ordered Al<sub>0.5</sub>Ga<sub>0.5</sub>SiO<sub>3</sub> (P31m) was studied in PBEsol+D3(BJ) (remark: doubtful: it includes the strain energy of another functional's geometry), where its ΔE<sub>mix</sub> vs. P-31m GaSiO<sub>3</sub> and P-31m AlSiO<sub>3</sub> equals -18.30 meV per atom.